DFT results

- monoclinic Ca4PCl5 in C2/m, No. 12: r2SCAN+rVV10 shifted to the HSE06 gap refractive index at 589 nm nearly normal to the ab plane 1.94, n (λ = 589 nm, E at 7° to a) 1.97, RI at 589 nm (along b) 2.02
- CeIn2WO8 in Cmmm: r2SCAN shifted to the HSE06 gap real part of the refractive index for E ∥ a at 589 nm 2.26, RI at 589 nm (along b) 2.05, refractive index along the c axis at 589 nm 2.24